Calculated properties

crystal  case  functional  remark  result
gaseous Nb(NtBu)Cl  name: (tert-butylimido)chloroniobium  binary-encounter-Bethe (BEB) theory on Hartree-Fock orbitals with an ωB97M-V threshold  not checked against measurements  electron-impact total ionization cross section (TICS) at 8 eV 0.135 Å²; electron-impact total ionization cross section (TICS) at 10 eV 0.683 Å²
gaseous Ti(NMe2)2(OH)  name: bis(dimethylamido)(hydroxo)titanium  binary-encounter-Bethe (BEB) theory on G0W0 levels//ωB97X-D3(BJ)  not checked against measurements  electron-impact total ionization cross section (TICS) at 8 eV 0.125 Å²; electron-impact total ionization cross section (TICS) at 10 eV 0.871 Å²; electron-impact total ionization cross section (TICS) at 12 eV 1.90 Å²; electron-impact total ionization cross section (TICS) at 15 eV 4.25 Å²; electron-impact total ionization cross section (TICS) at 20 eV 9.39 Å²; electron-impact total ionization cross section (TICS) at 30 eV 16.7 Å²
gaseous RuMe3  name: trimethylruthenium  binary-encounter-Bethe (BEB) theory on Hartree-Fock orbitals with an ωB97M-V threshold  not checked against measurements  electron-impact total ionization cross section (TICS) at 8 eV 0.0687 Å²; electron-impact total ionization cross section (TICS) at 10 eV 0.463 Å²; electron-impact total ionization cross section (TICS) at 12 eV 1.15 Å²; electron-impact total ionization cross section (TICS) at 15 eV 2.78 Å²
gaseous Co(CO)2(NO)(py)  name: dicarbonyl(nitrosyl)(pyridine)cobalt  binary-encounter-Bethe (BEB) theory on G0W0 levels//ωB97X-D3(BJ)  not checked against measurements; spin-contaminated  electron-impact total ionization cross section (TICS) at 8 eV 0.118 Å²; electron-impact total ionization cross section (TICS) at 10 eV 0.797 Å²; electron-impact total ionization cross section (TICS) at 12 eV 1.78 Å²; electron-impact total ionization cross section (TICS) at 15 eV 3.63 Å²; electron-impact total ionization cross section (TICS) at 20 eV 8.39 Å²; electron-impact total ionization cross section (TICS) at 30 eV 16.3 Å²